vdW-DF2 predicts that HfS3Se3Zr2 in Cm (remark: doubtful: it includes the strain energy of another functional's geometry) has a formation energy of -1.6 eV per atom.
optB88-vdW gives the (010) surface of Ca3Ir2Ge4 in C2/m (6.4 Å film) a calculated bandgap energy of 0.0 eV.
DFT (PBEsol) predicts that the (110) surface of SrSb2 in P21/m (12.7 Å film) has a surface energy of 0.6 J m-2.
HISS predicts that Ba4LiO12Sb3 in Im-3m has a calculated width of the largest electronic gap close to EF of 4.442 eV and a calculated energy separation between the highest filled and lowest empty states of 4.442 eV.